Computed values

Within DFT-PBEsol, the band of the Si-O stretch of OH bonded to Hf and Si (one mode per cell) at the reacting site before the step O-H* + O-Hf(OMe)3* → (O)2Hf(OMe)2* + MeOH (earlier: Hf(OMe)4 monomer binds at O-H and loses OMe as MeOH) on amorphous SiO₂ with 4.1 OH/nm² (simulation cell of 1.5 nm²) (remark: not checked against measurements; one small patch, and a learned potential made the glass) is found to have a surface-normal component of the infrared intensity per cell of 42 km/mol.

The band of the wag of BH2 bonded to two Ge (one mode per cell) at the reacting site after the step BH3(g) + H* → BH2* + H2(g) (at a surface Ge atom next to Ge) on Si(001)-2x1 with a chemisorbed H layer (simulation cell of 2.4 nm²) was studied in r²SCAN+rVV10 (remark: not checked against measurements; the product may have lower forms), where its surface-normal component of the infrared intensity per cell equals 2.8 km/mol.

The band of the bend of OH bonded to Ga (one mode per cell) at the reacting site after the step O-Si(SiCl3)Cl2* + H2O → O-Si(SiCl3)Cl(OH)* + HCl (earlier: Si2Cl6 binds at O-H and loses Cl as HCl; SiCl3 = trichlorosilyl) on amorphous InGaZnO₄ with 6.9 OH/nm² (simulation cell of 1.2 nm²) was studied in r²SCAN+rVV10 (remark: not checked against measurements; one small patch, and a learned potential made the glass; the product may have lower forms), where its surface-normal component of the infrared intensity per cell equals 4.3 km/mol.